Calculated properties

Crystal; Space group; Method; E_form [eV per atom]
monoclinic Ba1 F11 Fe1 Mn3; #5; r2SCAN meta-GGA; -3.1
monoclinic O9 Sr3 Tc1 Ti2; #12; r2SCAN+U; -3.1
rhombohedral barium monoferrite; #166; r2SCAN+U; -2.1
orthorhombic Ca2 P2 Zn1; #36; r2SCAN meta-GGA; -1.2